We ran r2SCAN on Ca₆Ni₃Pd₂Rh [Immm] and found that its density is 5.002 g/cm^3, its average nearest-neighbor distance is 2.953 Å, its average distance d_avg from Pd to the 8 nearest atoms is 2.986 Å and its average distance d_avg from Rh to the 8 nearest atoms is 2.951 Å.
When LaZrZn6 [P-6m2] is calculated with r2SCAN, the density is 7.053 g/cm^3, the average nearest-neighbor distance is 2.740 Å, the lattice constant a is 6.256 Å, the c lattice constant is 4.323 Å and the avg. NN distance at the La site (12 neighbors) is 3.067 Å.